## NbW (Fd-3m)
r2SCAN results
bulk modulus: 246 GPa

## NbMo2 (Fmmm)
PBEsol results
bulk modulus: 248 GPa

## K2LiAgThO4 (Cm)
PBEsol results
bulk modulus: 46 GPa

## HfAg5 (P-62m)
PBEsol results
bulk modulus: 128 GPa

## CsNa2SbSe2S2 (Fmm2)
PET-OMat-S (machine-learned potential) results
bulk modulus: 16 GPa

## MgAgIn (F-43m)
optPBE-vdW results
bulk modulus: 48 GPa

## PtPdNi4 (F-43m)
MACE-MPA-0 (machine-learned potential) results
bulk modulus: 201 GPa

## MnCoS2 (P-4m2)
rVV10 results
bulk modulus: 50 GPa